First-principles data

compound & symmetry & case & functional & remark & result \\
\hline
bare W(110) & - & reaction Hf(MeCp)2Me(OMe) → C14H19HfO* + H* (by C-H scission; Hf(MeCp)2Me(OMe) = methoxo(methyl)bis(methylcyclopentadienyl)hafnium) at a full inhibitor layer of butanal (bound by butanal → C4H7O* + ½ H2; 4.0 per nm²), 1.48 nm² cell & optB88-vdW//r²SCAN+rVV10 & not checked against measurements; a product has no bond to the surface, and might desorb & reaction energy before product desorption, relative to the separated reactants 0.21 eV \\
gaseous NbH3 & - & name: niobium trihydride & binary-encounter-Bethe (BEB) theory on Hartree-Fock orbitals with an ωB97M-V threshold & not checked against measurements; Hartree-Fock's electronic state may differ from DFT's; a structure keeps a stray imaginary mode & electron-impact TICS at 10 eV 0.274 Å²; electron-impact TICS at 12 eV 0.804 Å²; electron-impact TICS at 15 eV 2.31 Å²; electron-impact TICS at 20 eV 4.23 Å²; electron-impact TICS at 30 eV 6.24 Å²; electron-impact TICS at 50 eV 7.27 Å² \\
unsupported ultrathin film of rutile-phase TiO2 (P42/mnm) consisting of 6 cation planes parallel to (100) & - & 2×2 cell, with 1 × (O replaced by 2 F) on each face per 54 Å² cell & r²SCAN+rVV10 & not checked against measurements & cation layer 1 effective coordination number (layers numbered from the higher-vacuum-level side) 4.4; cation layer 2 effective coordination number (layers numbered from the higher-vacuum-level side) 5.7; cation layer 3 effective coordination number (layers numbered from the higher-vacuum-level side) 5.9; cation layer 4 effective coordination number (layers numbered from the higher-vacuum-level side) 5.9; cation layer 5 effective coordination number (layers numbered from the higher-vacuum-level side) 5.6; cation layer 6 effective coordination number (layers numbered from the higher-vacuum-level side) 4.4 \\
C & P6_3/mmc & graphitic structure, in tension along [0001], other stresses relaxed & rev-vdW-DF2 & - & true stress in tension at 15% strain 2.21 GPa; true stress in tension at 17.5% strain 2.20 GPa; true stress in tension at 20% strain 2.15 GPa; true stress in tension at 22.5% strain 2.07 GPa \\
adsorbate-free GaN(10-10) & - & etch step PF3(g) → F (on 1 Ga) + PF2 (on 1 Ga and 1 N) (PF3 breaking its P-F bond), 0.99 nm² cell & r²SCAN+rVV10 & not checked against measurements; the path starts from an adduct & E_ads = E(surface + reactant) − E(surface) − E(reactant) -0.79 eV \\
Ga-Zn-O in the amorphous phase (Ga:Zn at. ratio 1:1) & - & Zn atom (bonded to 4 O; 2.90 Å from the defect) at an O vacancy holding one H (charge -1; as H on metal; the missing O was bonded to 2 Ga and 2 Zn; nearest metals Ga at 1.5 Å, Ga at 1.6 Å, Zn at 1.9 Å, Zn at 2.4 Å and Zn at 2.9 Å) & DFT (r2SCAN) & such values missed their lab check; a learned potential made the glass; metals trap two of the electrons, and in HSE06 such forms are almost never as stable as charge +1 & C_Q (e²qQ/h) of ⁶⁷Zn 23.1 MHz; electric-field-gradient (EFG) asymmetry η 0.80 \\
α-quartz SiO2 & - & H_i–Ga_Si, charge +1, spin 1/2, about C1 symmetry, nucleus: Ga with 4 O at 1.74 to 1.92 Å, part of the defect, 1.91 Å from the atom with the most spin & hybrid DFT (HSE06) & HSE06, which gave the structure, may spread the hole too far; the isotropic part lacks core polarization & smallest-magnitude principal value of the ⁶⁹Ga hyperfine tensor -83.1 MHz; intermediate-magnitude principal value of the ⁶⁹Ga hyperfine tensor -86.7 MHz; principal value of A(⁶⁹Ga) with the greatest magnitude -88.7 MHz \\
crystalline silicon (Fd-3m) with 7.7×10²⁰ cm⁻³ of boron impurities occupying 1.56% of the lattice sites & - & periodic array of neutral dopants, at the undoped r2SCAN lattice, no spin-orbit coupling & DFT (r2SCAN) & not checked against measurements & εv − εF for the undoped host with a jellium background at matched hole concentration 0.257 eV \\
gas-phase reaction Mo(OiPr)5 → Mo(OiPr)4 + OiPr & - & - & a collision-limit estimate on ωB97M-V//PBE0-D3(BJ) & not checked against measurements; a ground state's spin is unsure & common logarithm of an upper bound on the high-pressure-limit rate constant in s⁻¹ at 200 °C -12.5; common logarithm of an upper bound on the high-pressure-limit rate constant in s⁻¹ at 300 °C -6.7; common logarithm of an upper bound on the high-pressure-limit rate constant in s⁻¹ at 400 °C -2.7 \\
gaseous PtBr3⁺ & - & singlet, cation of: platinum tribromide & ωB97X-D3(BJ) & - & platinum–bromine distance (centre to ligand) 2.274 Å; θ(Br–Pt–Br) 107 ° \\
amorphous form of InGaZnO4 & - & Zn atom (bonded to 5 O; 2.56 Å from the defect) at interstitial H (charge +1; as a hydroxyl; nearest metals Zn at 2.3 Å, In at 2.5 Å, Zn at 2.6 Å, Ga at 2.6 Å and Zn at 2.8 Å) & LAK on r²SCAN geometries & such values missed their lab check; a learned potential made the glass & C_Q (e²qQ/h) of ⁶⁷Zn -13.1 MHz \\
free-standing Hf0.5Zr0.5O2 slab (parent phase: monoclinic P21/c, orientation: (-101), cation layers: 8) & - & Hf and Zr in alternate planes, with 5 H2O taken up on each face per 35 Å² cell & one-shot HSE06 on r²SCAN+rVV10 orbitals and geometries & not checked against measurements & energy with respect to the bulk monoclinic (P21/c) phase and isolated H2O at 0 K -161.0 meV per cation \\